Simulation summary

[PET-MAD-S 1.6+D3(BJ) (machine-learned potential)] KBaTeF in P4/nmm (remark: without LO-TO splitting): top optical phonon = 266 cm-1
[MACE-MPA-0 (machine-learned potential)] Co6Fe5In in Immm (remark: without LO-TO splitting): top optical phonon = 267 cm-1
[SevenNet-l3i5 (machine-learned potential)] MnSiN2 (manganese silicon nitride) in P6_3/mmc (remark: not the ground state; doubtful: it relaxed to a cell whose proportions differ from the given one's by over 8%; without LO-TO splitting): top optical phonon = 1137 cm-1
[PBEsol] ordered Cd0.75Zn0.25S in P-43m (remark: without LO-TO splitting): top optical phonon = 298 cm-1